compound; space group; theory; colour CIELAB (L*); colour CIELAB (a*); colour CIELAB (b*); colour CIELAB (C*)
La2PtTe; R-3m; r2SCAN+rVV10; 56; -1; -15; 15
Ba2LaPtO6 (barium lanthanum platinum oxide); Fm-3m, cubic; r²SCAN; 41; -3; -4; 5